{"compound": "(0 1 0)-oriented Ga2NiLa5 surface", "space_group": "Pbam, No. 55", "system": "outermost layer La, subsurface LaNi", "method": "r2SCAN", "work function [eV]": 2.9}
{"compound": "(1 1 1)-oriented SnAu4Sb3 surface", "space_group": "Pm-3m, No. 221", "system": "outermost layer Au (out of 4 Au), subsurface SnSb2 (out of SnSb3) and 4 Au", "method": "r2SCAN", "work function [eV]": 4.4}
{"compound": "Sn5Te6", "space_group": "R-3m", "system": "(01-12) surface, ending in Sn over Te, Te, Te, Sn, Sn and Sn", "method": "r2SCAN+rVV10", "work function [eV]": 4.6}
{"compound": "(01-12)-oriented Zr5C3As2 surface", "space_group": "R-3m, No. 166", "system": "outermost layer As, subsurface Zr, Zr, C and ZrC", "method": "r2SCAN", "work function [eV]": 4.1}
{"compound": "(1 0 1)-oriented Ni4Ti3Sb4 surface", "space_group": "I-42m, No. 121", "system": "outermost layer Sb, subsurface Ni", "method": "r2SCAN", "work function [eV]": 4.5}
{"compound": "(0001)-oriented Al7Au3Dy surface", "space_group": "R-3c, No. 167", "system": "outermost layer 3 Al, subsurface Au3Al", "method": "r2SCAN", "work function [eV]": 4.3}
{"compound": "(0 1 3)-oriented RuTaSe4 surface", "space_group": "Pmn2_1, No. 31", "system": "outermost layer Se, subsurface Se, TaSe2 (out of Ta2Se2), Se, RuSe, Ta, Se and Ru2Se", "method": "r2SCAN+rVV10", "work function [eV]": 5.6}
{"compound": "(0 1 0)-oriented GaZr3N surface", "space_group": "Cmcm, No. 63", "system": "outermost layer a half layer of Ga, subsurface 2 Zr", "method": "r2SCAN", "work function [eV]": 4.3}
{"compound": "Sc2InSe4", "space_group": "Cmcm", "system": "(100) surface, ending in Sc2InSe4 over Sc2InSe4", "method": "r2SCAN", "work function [eV]": 4.7}
{"compound": "(1 0 1)-oriented AlMgCa6 surface", "space_group": "I4/mmm, No. 139", "system": "outermost layer a half layer of Mg, subsurface Ca", "method": "r2SCAN", "work function [eV]": 2.8}
{"compound": "(1 0 0)-oriented FeNb2B2 surface", "space_group": "P4/mbm, No. 127", "system": "outermost layer B, subsurface Nb", "method": "r2SCAN", "work function [eV]": 4.0}
{"compound": "(1 0 1)-oriented PtBaGe3 surface", "space_group": "I4mm, No. 107", "system": "outermost layer a half layer of Ba, subsurface Ge and Pt", "method": "r2SCAN", "work function [eV]": 2.6}
{"compound": "(1 0 0)-oriented SnIn3 surface", "space_group": "P4/mmm, No. 123", "system": "outermost layer InSn, subsurface 2 In", "method": "r2SCAN", "work function [eV]": 4.0}
{"compound": "(1 1 0)-oriented Cu8O7 surface", "space_group": "Cm, No. 8", "system": "outermost layer O, subsurface 2 Cu, O, O, 2 Cu, O, O, 2 Cu and O", "method": "r2SCAN", "work function [eV]": 6.0}
{"compound": "(1 0 0)-oriented GaTiFe2 surface", "space_group": "Fm-3m, No. 225", "system": "outermost layer TiGa, subsurface 2 Fe", "method": "r2SCAN", "work function [eV]": 3.5}
{"compound": "(0 0 1)-oriented InEu2 surface", "space_group": "Pnma, No. 62", "system": "outermost layer Eu, subsurface In", "method": "r2SCAN", "work function [eV]": 2.5}
{"compound": "(0001)-oriented Pd2SrBaP2 surface", "space_group": "P-3m1, No. 164", "system": "outermost layer a half layer of Ba, subsurface PdP", "method": "r2SCAN", "work function [eV]": 1.4}
{"compound": "(1 0 1)-oriented GaAgTe2 surface", "space_group": "P-4m2, No. 115", "system": "outermost layer Te, subsurface Te and AgGa", "method": "r2SCAN+rVV10", "work function [eV]": 5.9}
{"compound": "Mg5Pd2", "space_group": "P63/mmc", "system": "(10-10) surface, ending in half a plane of Mg over Mg", "method": "r2SCAN", "work function [eV]": 3.6}
{"compound": "BaCuSb", "space_group": "P63/mmc", "system": "(10-12) surface, ending in CuSb over 2 Ba", "method": "r2SCAN+rVV10", "work function [eV]": 3.1}
{"compound": "(0 0 1)-oriented AuPt4Ca5 surface", "space_group": "P4/mmm, No. 123", "system": "outermost layer a half layer of Au, subsurface Ca", "method": "r2SCAN", "work function [eV]": 3.9}
{"compound": "FeCoAl", "space_group": "P3m1", "system": "(0001) surface, ending in half a plane of Co over Al", "method": "r2SCAN", "work function [eV]": 4.3}
{"compound": "(0 1 0)-oriented D0a Ni3Mo surface", "system": "outermost layer 2 Ni, subsurface MoNi", "method": "r2SCAN", "work function [eV]": 4.8}
{"compound": "Cd2GeP4", "space_group": "Pnma", "system": "(100) surface, ending in Cd2GeP2 over 2 P", "method": "r2SCAN", "work function [eV]": 5.0}